Simulation summary

At the PBE level, W incorporated on the Ta sublattice (W_Ta) in TaNb3N4 [P-6m2] (1 in 4) shows a lattice constant a of 2.953 Å, a lattice constant c of 11.53 Å, a mean distance from the doped site to its 6 nearest neighbours of 2.206 Å and a change in volume per atom of -0.429 %.